First-principles data

PBEsol predicts that TlRbLa2O4 [P-6m2] (on the lattice of CsRbLa2O4) has a bulk modulus of 60 GPa.

HSE06 predicts that Yb3Ag2HgGe3 [Ima2] (remark: doubtful: it includes the strain energy of another functional's geometry) has an enthalpy of formation of -0.43 eV per atom.

PET-OMAD-S (machine-learned potential) gives WNb [Cmmm, orthorhombic] an atomic volume of 16.5 Å3/atom.

MACE-MPA-0 (machine-learned potential) predicts that RuPt2AgIr4 [R-3m] has a single-crystal elastic constant C11 of 294.3 GPa, a single-crystal elastic constant C12 of 254.4 GPa, a single-crystal elastic constant C13 of 159.3 GPa, a single-crystal elastic constant C33 of 238.9 GPa and a single-crystal elastic constant C44 of -44.37 GPa.

SevenNet-0 (machine-learned potential) predicts that Ga$_7$NP$_3$As$_3$ [R3m, rhombohedral] has an enthalpy of formation of -0.28 eV per atom.

r2SCAN predicts that Ga$_2$CoHf$_6$ [P$\bar{6}$2m, hexagonal] (under 4 GPa) has a unit-cell edge length a of 7.638 angstrom, a cell parameter along the c axis of 3.282 angstrom, a calculated density of 12.71 g/cm3, a mean nearest-neighbour distance of 2.702 angstrom, a shortest center-to-vertex distance in the Co coordination polyhedron of 2.517 angstrom and a maximum first-shell Co–neighbour separation r$_{max}$ of 2.517 angstrom.

mBEEF gives Co$_3$Ca$_2$As$_4$ [P4mm, tetragonal] an atomic volume of 17.2 Å3/atom.

r2SCAN gives SnPbSTe [R3m, rhombohedral] an atomic volume of 29.3 Å3/atom.

evGW0@r2SCAN gives Al$_3$InBAs$_5$ [Cm, monoclinic] a calculated VBM–CBM gap of 1.47 eV.

PBEsol gives Si3Ge4 [C2/m] (at 1 GPa) (remark: doubtful) a m$_e$* of 0.26 m_e.

TPSS gives InLaSeTe [R3m, rhombohedral] a directionally averaged hole effective mass (harmonic mean) of 0.259 m_e.

MS2 predicts that Pd$_2$LaBaP$_2$ [P$\bar{3}$m1, trigonal] (ε$_{biax}$ = -3.6% in the (0001) plane) has a DOS within ~0.2 eV of E$_F$ of 0.302 states/eV per atom.